First-principles data

We ran rev-vdW-DF2 on As on W's site in free-standing monolayer 2H-WS2 (remark: such values missed their lab check) and found that its transition level above valence band (+1/0) is -0.01 eV, its transition level below conduction band (+1/0) is 1.87 eV, its transition level relative to the vacuum level (+1/0) is -5.94 eV, its transition level above valence band (0/-1) is 0.94 eV, its transition level below conduction band (0/-1) is 0.92 eV and its transition level relative to the vacuum level (0/-1) is -4.99 eV.

When the A step (close-packed, with a square microfacet) on the Ti-ended (111) surface of TiN [Fm-3m] (unreconstructed, one layer high, from the vicinal (335) surface with terraces 9.5 Å wide, second lowest-energy edge termination in PBEsol at midway chemical potentials, whose least coordinated atom is Ti with 3 neighbours, with 0.33 more N atoms per period than the crystal and its terraces would have) is calculated with LDA on rescaled PBEsol geometries (remark: such dipoles came out smaller than the few measured ones), the step dipole moment per period (positive if it lowers the work function) is 0.419 D.

When the reaction Sr-O + H2 → Sr-H + H-O of one molecule with one Sr-O bond in glassy SrTiO3 (one 2.54 Å bond, chosen for its low-lying saddle point, between the attacked Sr (bonded to 7 O) and the leaving O (bonded to 1 Ti and 3 Sr, at 100°, 104° and 146° to the bond)) is calculated with PBE0-D3(BJ) on r²SCAN+rVV10 geometries (remark: not checked against measurements; a learned potential made the glass; other bonds change too; the search is unsure in glasses with a metal), the energy of the molecule beside the bond before it reacts (relative to the free gas and the empty glass) is -0.08 eV.

When He hopping between interstitial positions in Ni2Si [Pnma] ([100] direction, where diffusivity is lowest) is calculated with RPBE + harmonic transition-state theory on rescaled r²SCAN geometries and vibrations (remark: not checked against measurements; an unconverged hop may be higher; most of the impurity would be trapped at vacancies, so a measured diffusivity would be lower), the log10 of the diffusivity in m²/s (100 °C) is -14.5, the log10 of the diffusivity in m²/s (400 °C) is -10.7, the log10 of the diffusivity in m²/s (800 °C) is -9.1, the activation energy of diffusion (Arrhenius slope at 400 °C) is 0.60 eV and the log10 of the diffusion prefactor D0 in m²/s (400 °C) is -6.2.

We ran HSE06 ΔSCF on a Si atom (bonded to 1 H at 1.46 Å and 3 O at 1.62 to 1.64 Å; bonded to the added H; 2.0 Å into the amorphous SiO2 from the interface) at interstitial H (charge 0; spin moment 1 μB; 1.8 Å into the amorphous SiO2 from the interface) in a stack of SiO2 on strained Si0.5Ge0.5(001) lattice-matched in plane to Si (remark: atoms' shifts narrowly missed their lab check; one small model of the interface; the alloy is an ordered stand-in; the mean of any spin-split line; the frozen core made Si's shifts 12% too large in test molecules; includes this model's interface dipole) and found that its core-level Si 2p binding-energy shift (relative to the mean line inside the Si0.5Ge0.5 without the defect) is 3.27 eV.

When the gas-phase oxidative-addition pathway from Pt(CH2CHCH2)2 + N2H4 to Pt(CH2CHCH2)2(NH2)2 is calculated with PBE0-D3(BJ)//ωB97X-D3(BJ) (remark: the same calculation in ωB97M-V missed its lab check on transition metals' reaction enthalpies; a species has a lower, rearranged form), the reaction enthalpy at 298 K is 30.1 kJ/mol.

When Hf at the bcc Mo Σ17 (530)[001] symmetric tilt grain boundary (Mo substitutional site, 3.0 Å off the boundary plane, 1 solute/0.87 nm²) is calculated with r2SCAN meta-GGA (remark: this method missed its lab check), the segregation energy from a substitutional site in bulk Mo (negative if bound) is -0.18 eV.

When a freestanding nanowire (growth direction [110], diameter 2.3 nm) of Au [Fm-3m] (69 atoms/cell, 300 K, I ∥ wire axis) is calculated with RPBE on rescaled r²SCAN geometries (remark: not checked against measurements), the ballistic conductance (Fermi level shifted by -0.2 eV) is 44.0 G₀, the ballistic conductance (Fermi level shifted by -0.1 eV) is 46.0 G₀, the ballistic conductance (Fermi level shifted by +0.1 eV) is 47.8 G₀ and the ballistic conductance (Fermi level shifted by +0.2 eV) is 47.7 G₀.

We ran r²SCAN+rVV10//rev-vdW-DF2 on the reaction Cu(hfac)* + H* → Cu* + Hhfac* on Al/Cu-terminated θ-CuAl2(101) (Hhfac: hexafluoroacetylacetone (enol), hfac: hexafluoroacetylacetonate) (remark: this method puts whole depositions too far uphill) and found that its reaction energy (each species adsorbed separately) is 0.58 eV.

When the band of the antisymmetric deformation of CH3 bonded to In (4 modes per cell) at the reacting site after the step O-H* + InMe3 → O-InMe2* + CH4 on OH-covered monoclinic HfO2(-111) (2.3 terminal OH nm⁻², 2.3 bridging OH nm⁻²) (1.3 nm² surface cell) is calculated with DFT (PBEsol) (remark: such values missed their lab check in r2SCAN+rVV10; another conformer than in r2SCAN+rVV10; noisy force constants; the product may have lower forms), the harmonic wavenumber (intensity-weighted mean) is 1391 cm-1.

We ran BEEF-vdW on rescaled rev-vdW-DF2 geometries on outward diffusion of P at the Si-terminated CoSi2(111) surface (2.0 P atoms/nm², from its most stable site 2.58 to 5.16 Å deep to that up to 2.58 Å deep) (remark: not checked against measurements; the thin clean slab is slightly more stable with its upper planes slid; metastable, as a structure with a displaced host atom lies over 1 eV lower; a whole plane shifted sideways, so it may depend on the slab's size; the saddle leads to a state with a displaced host atom; not the effective barrier, as the route passes a lower minimum that would trap the atom) and found that its energy of the saddle point relative to the starting site (without zero-point energy) is 0.64 eV.

We ran HSE06 hybrid DFT on N on B's site next to a vacancy of B in h-BN [P63/mmc] (at the measured lattice, charge -2, spin 1/2, about C1 symmetry, nucleus: N with 1 N at 1.29 Å and 1 B at 1.43 Å, 1.29 Å from the atom with the most spin) and found that its net p spin on the atom (in its PAW sphere) is 0.171 electrons.

When a C atom (bonded to 3 H and N; C-N 1.47 Å; one of 2 alike) of intact adsorbed HfCp(NMe2)3 on hydroxylated w-ZnO(0001) with a bridging OH coverage of 5.6 nm⁻² (adsorbed at a surface density of 0.92 × 10¹⁴ per cm²) is calculated with PBEsol ΔSCF on r²SCAN+rVV10 geometries (remark: its lab check passed, but had no case like this; the slab has an unscreened polarization field; partly dissociated, with a bond stretched by over 18%; the slab's own field lowers the top's lines by roughly 0.2 eV against the substrate's; a bond of the surface opens), the core-level C 1s binding energy (from the vacuum level of the adsorbate-free surface, calibrated to one measured line) is 288.23 eV.

We ran r²SCAN on HSE06 geometries on the N-S pair (NC–SC) in cubic diamond (C) (charge +2, spin 1/2, about C3v symmetry, nucleus: C with 4 C at 1.52 to 1.55 Å, 4.26 Å from the atom with the most spin, mean of 3 alike) (remark: in a test radical the isotropic part was over 25% off the all-electron value) and found that its isotropic ¹³C hyperfine coupling a is 17.6 MHz and its axial ¹³C hyperfine coupling b (A∥ = a + 2b) is 2.24 MHz.

When an O atom (bonded to 2 Ga and 1 Zn at 1.87 to 1.98 Å) in a-In–Ga–Zn–O with cation ratio In:Ga:Zn = 2:3:1 (defect-free quenched configuration #7) is calculated with LAK on r²SCAN geometries (remark: such values missed their lab check; a learned potential made the glass), the quadrupole coupling C_Q of ¹⁷O is 5.54 MHz.

When the B-O bond-breaking reaction in wet etching of borosilicate glass (modeled as a B(OH)2-OSi(OH)3 cluster) by aqueous H3PO4 (cluster-continuum, 1 added explicit waters, etchant at 1 M, addition–elimination via an adduct) is calculated with r²SCAN-D4/SMD//B3LYP-D4 (remark: this method missed its lab check), the Gibbs energy of the reactant complex relative to the separated reactants (25 °C) is -1.0 kJ/mol, the Gibbs energy of the first transition state relative to the separated reactants (B-O forms, 25 °C) is 34.4 kJ/mol, the Gibbs energy of the intermediate relative to the separated reactants (adduct, 25 °C) is 29.7 kJ/mol, the Gibbs energy of the second transition state relative to the separated reactants (B-O breaks and H transfer, 25 °C) is 39.6 kJ/mol and the Gibbs energy of the product complex relative to the separated reactants (25 °C) is 13.5 kJ/mol.

When Bi substituting for Ru in amorphous Ru50Zr50 (average over sites) is calculated with RPBE on r²SCAN geometries (remark: not checked against measurements; a learned potential made the glass; sites were chosen for an easy hop of the host's atom), the binding energy to a neighbouring Ru vacancy (positive if they attract) is 0.35 eV.

We ran DD-PBE0 on HSE06 geometries on C on Ge's site next to interstitial H in diamond-cubic Ge [Fd-3m] (at the measured lattice, charge 0, spin 1/2, about C3v symmetry, nucleus: Ge with 1 H at 2.17 Å and 3 Ge at 2.41 to 2.42 Å, with the most spin) and found that its net spin on the atom (in its Voronoi cell) is 0.387 electrons.

When Rh(cyclo-C(CHCH3)CHCHCHCH)* → Rh* + cyclo-C(CHCH3)CHCHCHCH* on Rh(100) is calculated with harmonic transition-state theory on RPBE//rev-vdW-DF2 (remark: an adsorbate's ring lies on the surface, and has nearly left its metal; DFT didn't follow the whole path), the log10 of the forward rate constant in s⁻¹ (200 °C) is 5.2, the log10 of the forward rate constant in s⁻¹ (300 °C) is 6.5 and the log10 of the forward rate constant in s⁻¹ (400 °C) is 7.4.

We ran r2SCAN meta-GGA on an O atom (bonded to 1 In and 2 Zn; 3.99 Å from the defect) at an O vacancy holding one H (charge +1; as H on metal; the missing O was bonded to 1 In and 3 Zn; nearest metals Zn at 1.7 Å, Zn at 2.0 Å, Zn at 2.3 Å, In at 2.8 Å and In at 3.1 Å) in In-Zn-O in the amorphous phase (In:Zn at. ratio 1:2) (remark: such values missed their lab check; a learned potential made the glass; includes a lasting rearrangement of the glass) and found that its quadrupole coupling C_Q of ¹⁷O is 4.32 MHz and its field-gradient asymmetry η is 0.34.

When Ga vacancy point defect near the junction of InP(001) and In0.5Ga0.5As lattice-coherent with it in the plane (5.2 Å deep in In0.5Ga0.5As, measured from interface 1, 4-fold coordinated by As) is calculated with HSE06 hybrid DFT (remark: one site in one model; the defect moves or rebonds away from this site), the net spin moment (charge state 0) is 1 μB, the shortest distance across the vacancy, As-As (charge state 0) is 2.49 Å and the largest Hirshfeld spin of one atom, on Ga (charge state 0) is 0.33 μB.

When a hydroxyl's O at interstitial H (charge +1) in In-Ga-O in the amorphous phase (In:Ga at. ratio 1:5) is calculated with r²SCAN with half a core hole (remark: such values missed their lab check; a learned potential made the glass; some sites include a lasting rearrangement of the glass), the onset of the O K-edge absorption (where the cross-section reaches 0.25 Mb, with 1 eV broadening, calibrated to ZnO's measured peak, mean over 32 sites) is 534.08 eV, the onset of the O K-edge absorption (where the cross-section reaches 0.25 Mb, with 1 eV broadening, calibrated to ZnO's measured peak, lowest of 32 sites) is 533.27 eV, the onset of the O K-edge absorption (where the cross-section reaches 0.25 Mb, with 1 eV broadening, calibrated to ZnO's measured peak, highest of 32 sites) is 535.27 eV, the scatter (1σ) of the onset of the O K-edge absorption (over 32 sites) is 0.46 eV, the onset of the O K-edge absorption (where the cross-section reaches 0.25 Mb, with 1 eV broadening, calibrated to ZnO's measured peak, mean over the 14 sites where it's bonded to 2 Ga) is 534.43 eV and the onset of the O K-edge absorption (where the cross-section reaches 0.25 Mb, with 1 eV broadening, calibrated to ZnO's measured peak, mean over the 5 sites where it's bonded to 2 In and 1 Ga) is 533.79 eV.

When an NbOI2-type monolayer of TiOI2 (relaxed from a polar start) is calculated with r2SCAN meta-GGA (remark: the same calculation in r2SCAN+rVV10 missed its lab check), the polar displacement of the metals along the metal-oxygen chain axis is 0.221 Å.

We ran HSE06-D3(BJ)//r²SCAN+rVV10 on the reaction SiH2Cl2 → SiH2Cl* + Cl* (dissociative adsorption) on clean monoclinic ZrO2(-111) (cell area 1.33 nm²) (remark: not checked against measurements) and found that its adsorption energy before reaction (negative if bound) is -1.74 eV, its reaction energy (from the separated reactants to the product) is -2.47 eV and its reaction energy (from the separated reactants to the product, at the best site found) is -2.78 eV.

We ran r²SCAN+rVV10 on NaCl-type AlN with calcium substituting for 12.5% of the cations and charge-balancing vacancies at 4.17% of the nitrogen positions (unstressed, disorder represented by a single Al42Ca6N46 quasirandom cell) and found that its mean Bader charge of Al is 2.52 e, its mean Bader charge of Ca is 1.39 e and its mean Bader charge of N is -2.48 e.

We ran ωB97M-V/SMD//B3LYP-D4 on the second intermediate in the aqueous cleavage of the Hf-N bond of HfF3-NHHf(OH)3 (a cluster model of the oxidised surface of a nitride of Hf) by HF2⁻ (3 further explicit waters, etchant at 1 mol/L, a path on which the metal first binds the new group; at this point: with the bond whole and a new group other than water on the metal) and found that its Hf-N Wiberg bond order (bond to the leaving group) is 0.45, its intrinsic atomic orbital charge on the central Hf is 1.86 e and its intrinsic atomic orbital charge on the leaving N is -1.01 e.

We ran optB88-vdW//rev-vdW-DF2 on the reaction RuCl4* + Al* → RuCl3* + AlCl* on Al/Ru-terminated RuAl(110) (remark: this method puts whole depositions too far uphill) and found that its reaction energy (each species adsorbed separately) is 0.00 eV.

When an oxygen divacancy (VO–VO) in corundum (Al2O3) (N↑ − N↓ equivalent to 0 μB at q = 0 and 1 μB at q = -1) is calculated with DD-r²SCAN, the transition level above valence band (0/-1) is 8.25 eV and the transition level below conduction band (0/-1) is 1.90 eV.

We ran DD-r²SCAN on the Al-P pair (AlSi–PSi) in sinoite (Si2N2O) (most stable configuration of each charge state) (remark: the pair may not be bound; not checked against measurements) and found that its lowest principal value of the elastic dipole (positive if it expands the crystal) (charge -2, Fermi level at the valence band top) is 6.5 eV, its middle principal value of the elastic dipole (positive if it expands the crystal) (charge -2, Fermi level at the valence band top) is 16.4 eV and its highest principal value of the elastic dipole (positive if it expands the crystal) (charge -2, Fermi level at the valence band top) is 22.0 eV.

We ran RPBE on Sb2 cluster on Al(111) (minimum-energy configuration found, non-reacted with the surface) (remark: the same calculation in r2SCAN+rVV10 missed its lab check) and found that its binding energy per atom against isolated adatoms (positive if bound) is -0.17 eV, its energy to detach one atom as an isolated adatom is -0.35 eV and its binding energy per atom against free atoms (positive if bound) is 2.67 eV.

We ran r²SCAN+rVV10 on the etch step (*C)3Si• + PF5(g) → (*C)3SiF + PF4(g) (the dangling bond taking F from PF5) on 4H-SiC(0001) slab whose top-layer Si atoms are each capped with a single H (cell area 0.98 nm²) (remark: on the hexagonally stacked one of this polytype's two terraces) and found that its length of the new Si-F bond in the product is 1.61 Å.

We ran r2SCAN meta-GGA on O bound to the Ru vacancy in RuTi [Pm-3m] (1 Ru and 4 Ti around the oxygen atom) and found that its vibrational energy ħω of O in the fixed host (lowest of three modes) is 55 meV, its vibrational energy ħω of O in the fixed host (middle of three modes) is 55 meV and its vibrational energy ħω of O in the fixed host (highest of three modes) is 67 meV.